DFT results

When monoclinic Ag₂ZnSiO₄ (Pc) is calculated with DD-PBE0, the theoretical Eg (direct) is 2.651 eV.

When SnSeTe (I212121) is calculated with B1WC, the theoretical Eg (direct) is 2.060 eV and the median photon energy hν for optical transitions is 4.998 eV.

We ran LAK on tetragonal PbLa₂Nb₂O₉ (I4/mmm) and found that its theoretical Eg (direct) is 2.598 eV.

We ran HSE06 on rhombohedral RbLaS₂ (R-3m) and found that its theoretical Eg (direct) is 3.803 eV, its G_Hill is 23.40 GPa, its isotropic Young's modulus in the Voigt–Reuss–Hill (VRH) scheme is 58.68 GPa, its second-order elastic constant C11 is 81.50 GPa, its second-order elastic constant C12 is 25.48 GPa and its second-order elastic constant C13 is 21.08 GPa.

We ran HSE06 on monoclinic YScTl₂Se₄ (P2/m) and found that its theoretical Eg (direct) is 1.655 eV, its G_Hill is 25.80 GPa, its isotropic Young's modulus in the Voigt–Reuss–Hill (VRH) scheme is 64.64 GPa, its Poisson's ratio (Voigt–Reuss–Hill average) is 0.253, its polycrystalline longitudinal elastic wave velocity vl is 3.483 km s⁻¹ and its aggregate shear-wave velocity VS is 2.003 km s⁻¹.

We ran HSE06 on tetragonal Cs₄RbAuO₂S (P4/mmm) and found that its theoretical Eg (direct) is 2.413 eV.

We ran HSE06 on rhombohedral In₂B₂Al₃P₇ (R3m) and found that its theoretical Eg (direct) is 0.931 eV.

We ran PBE0 on triclinic BaSi₇P₁₀ (P1) (+1.6% equibiaxial strain in (001), other strain components zero) and found that its theoretical Eg (direct) is 2.226 eV.

We ran HSE06+D3(BJ) on tetragonal Na₂La₂SbCl₅ (I4/mmm) and found that its theoretical Eg (direct) is 0.477 eV.

When cubic Sr₂ScAuO₆ (Fm-3m) is calculated with HSE06, the theoretical Eg (direct) is 3.301 eV.

When trigonal YAl₃B₂N₆ (P3m1) (at a pressure of 10 GPa) is calculated with SCAN, the theoretical Eg (direct) is 2.397 eV.

We ran HSE06 on monoclinic RbInI₄O₁₂ (C2) (+0.5% (001) biaxial strain) and found that its theoretical Eg (direct) is 4.575 eV.